First-principles data

Within DD-PBE0 on HSE06 geometries, V_C-V_Si in 4H-SiC (P63mc, No. 186) (4H polytype, charge +1, spin 3/2, on the hexagonal site of C and the hexagonal site of Si, about C3v symmetry, nucleus: C with 4 Si at 1.88 to 1.89 Å, 2.91 Å from the atom with the most spin, mean of 3 alike) (remark: a state with opposed spins is lower; not HSE06's ground state) is found to have an isotropic ¹³C hyperfine coupling constant of 5.17 MHz, an axial component b of the carbon-13 hyperfine tensor (A∥ = a + 2b) of 1.64 MHz and a net spin within the atom's Voronoi cell of 0.044 electrons.

Cl on C's site in C (Fd-3m) (charge +1, spin 1, about C2v symmetry, nucleus: C with 3 C at 1.48 Å and 1 Cl at 2.03 Å, with the most spin, mean of 2 alike) was studied in r²SCAN on HSE06 geometries (remark: in a test radical the isotropic part was over 25% off the all-electron value), where its isotropic ¹³C hyperfine coupling constant equals 87.1 MHz and its axial component b of the carbon-13 hyperfine tensor (A∥ = a + 2b) equals 39.9 MHz.